r²SCAN gives a Ga atom (bonded to 4 O at 1.79 to 1.96 Å) in amorphous InGaZnO₄ (defect-free, melt-quenched sample 4) (remark: such values missed their lab check; a learned potential made the glass) a quadrupole coupling C_Q of ⁷¹Ga of 26.3 MHz and a field-gradient asymmetry η of 0.52.